## Co1 Nb4 Si1(101) (space group P4/mcc), d$_{slab}$ = 5.8 Å
r2SCAN meta-GGA results
DOS near E$_{F}$ (about ±0.2 eV): 0.949 states/eV per atom

## In(001) (space group I-43d), d$_{slab}$ = 9.0 Å
DFT-LDA results
remark: doubtful: it includes the strain energy of another functional's geometry
surface energy γ: 0.61 J/m^2
lab value: In (I4/mmm): mean surface energy 0.63 J/m² (generally measured just below the melting point)

## C1 Ca1 N2(11-20) (space group R-3m), d$_{slab}$ = 5.6 Å
DFT (PBE) results
VBM depth below vacuum: 4.13 eV

## Al1 Cu1 Ni1 Ru1 (space group F-43m)
DFT (PBE) results
lattice parameter a: 5.882 angstrom